DFT results

Compound	Case	Functional	Remark	Result
amorphous In-Ga-Zn oxide (In:Ga:Zn = 1:1:2)	O atom (bonded to 2 Ga and 1 Zn; 3.57 Å from the defect) at interstitial H (charge +1; as a hydroxyl; nearest metals Zn at 2.3 Å, Zn at 2.5 Å, Ga at 2.5 Å, In at 2.9 Å and Ga at 3.0 Å)	LAK on r²SCAN geometries	such values missed their lab check; a learned potential made the glass	quadrupole coupling C_Q of ¹⁷O 4.45 MHz
amorphous mixed oxide of indium, gallium and zinc in the atomic proportions 2:1:3	O atom (bonded to 1 In, 1 Ga and 2 Zn at 1.88 to 2.21 Å), sample 1, generated by quenching, no defect introduced	HSE06 on r²SCAN geometries	such values missed their lab check; a learned potential made the glass	quadrupole coupling C_Q of ¹⁷O 2.66 MHz
amorphous form of InGaZnO4	O atom (neighbours Ga at 1.84 Å (which has 4 O), Zn at 1.89 Å (4 O), Zn at 1.89 Å (4 O); 2.3 Å from the defect) at an O vacancy holding one H (charge -1; as H on metal; the missing O was bonded to 1 In, 1 Ga and 2 Zn; nearest metals Ga at 1.7 Å, Zn at 2.0 Å, Zn at 2.4 Å, In at 3.1 Å and Ga at 3.2 Å)	HSE06 on r²SCAN geometries	such values missed their lab check; a learned potential made the glass; it may ionize in a larger cell; metals trap two of the electrons, and in HSE06 such forms are almost never as stable as charge +1; the sign means little, as η is near 1	quadrupole coupling C_Q of ¹⁷O 3.92 MHz; field-gradient asymmetry η 0.99
amorphous indium gallium oxide with an atomic In:Ga ratio of 1:1	O atom (bonded to 3 In and 1 Ga; 3.62 Å from the defect) at an O vacancy holding two H (charge +2; as one H on metal and a hydroxyl; the missing O was bonded to 2 In and 1 Ga; nearest metals Ga at 1.9 Å, In at 2.3 Å, In at 2.3 Å, Ga at 3.6 Å and In at 3.7 Å)	DFT-r2SCAN	such values missed their lab check; a learned potential made the glass	quadrupole coupling C_Q of ¹⁷O 2.27 MHz; field-gradient asymmetry η 0.55
amorphous In-Zn oxide (In:Zn = 1:1)	O atom (bonded to 3 In and 1 Zn; 3.13 Å from the defect) (the higher in coupling of 2 such) at an O vacancy (charge 0; the missing O was bonded to 2 In and 3 Zn; nearest metals Zn at 1.7 Å, In at 2.0 Å, Zn at 2.2 Å, Zn at 2.6 Å and In at 2.6 Å)	HSE06 on r²SCAN geometries	such values missed their lab check; a learned potential made the glass	quadrupole coupling C_Q of ¹⁷O -1.95 MHz
amorphous mixed oxide of indium, gallium and zinc in the atomic proportions 2:2:1	O atom (bonded to 1 In, 1 Ga and 1 Zn at 1.86 to 2.09 Å), sample 6, generated by quenching, no defect introduced	HSE06 on r²SCAN geometries	such values missed their lab check; a learned potential made the glass	quadrupole coupling C_Q of ¹⁷O 3.10 MHz
amorphous mixed oxide of indium, gallium and zinc in the atomic proportions 3:1:1	O atom (bonded to 2 In and 1 Ga at 1.86 to 2.08 Å), sample 1, generated by quenching, no defect introduced	DFT-r2SCAN	such values missed their lab check; a learned potential made the glass	quadrupole coupling C_Q of ¹⁷O 5.40 MHz; field-gradient asymmetry η 0.35
amorphous mixed oxide of indium, gallium and zinc in the atomic proportions 10:1:1	O atom (bonded to 4 In at 2.20 to 2.44 Å), sample 2, generated by quenching, no defect introduced	HSE06 on r²SCAN geometries	such values missed their lab check; a learned potential made the glass; the sign means little, as η is near 1	quadrupole coupling C_Q of ¹⁷O 2.82 MHz
amorphous In-Ga-Zn oxide (In:Ga:Zn = 1:2:1)	O atom (bonded to 2 Ga and 1 Zn at 1.82 to 1.97 Å), defect-free, quenched sample 2	LAK on r²SCAN geometries	such values missed their lab check; a learned potential made the glass	quadrupole coupling C_Q of ¹⁷O 4.43 MHz
amorphous indium zinc oxide with an atomic In:Zn ratio of 1:2	O atom (bonded to 1 In and 3 Zn; 3.17 Å from the defect) at interstitial H (charge +1; as a hydroxyl; nearest metals Zn at 2.5 Å, In at 2.5 Å, In at 2.7 Å, In at 2.7 Å and In at 2.8 Å)	DFT-r2SCAN	such values missed their lab check; a learned potential made the glass	quadrupole coupling C_Q of ¹⁷O 2.03 MHz; field-gradient asymmetry η 0.76
amorphous mixed oxide of indium, gallium and zinc in the atomic proportions 5:1:6	O atom (bonded to 2 In, 1 Ga and 1 Zn; 3.24 Å from the defect) at an O vacancy (charge +2; the missing O was bonded to 2 In and 1 Ga; nearest metals In at 2.2 Å, Ga at 2.5 Å, Zn at 3.2 Å, Zn at 3.3 Å and In at 3.3 Å)	HSE06 on r²SCAN geometries	such values missed their lab check; a learned potential made the glass; includes a lasting rearrangement of the glass	quadrupole coupling C_Q of ¹⁷O 4.12 MHz
amorphous indium gallium oxide with an atomic In:Ga ratio of 1:5	O atom (bonded to 3 Ga; 3.14 Å from the defect) at an O vacancy holding one H (charge -1; as H on metal; the missing O was bonded to 3 Ga; nearest metals Ga at 2.1 Å, Ga at 2.2 Å, Ga at 2.3 Å, Ga at 3.1 Å and Ga at 3.7 Å)	HSE06 on r²SCAN geometries	such values missed their lab check; a learned potential made the glass; metals trap two of the electrons, and in HSE06 such forms are almost never as stable as charge +1; includes a lasting rearrangement of the glass	quadrupole coupling C_Q of ¹⁷O 4.76 MHz